- yttrium scandium oxide Y$_3$ScO$_6$ [Ia$\bar{3}$]: r2SCAN density 4.79 g/cm³, energy above competing phases 29 meV/atom, cohesive energy 7.19 eV/atom
- HfCu$_4$In intermetallic [P$\bar{6}$m2]: r2SCAN magnetic moment 0.00 μB/atom
- magnesium rhodium germanide MgRh$_6$Ge$_4$ [P$\bar{6}$m2]: r2SCAN volume 15.1 Å³/atom
- lithium calcium nitride LiCaN [Pnma]: r2SCAN volume 14.1 Å³/atom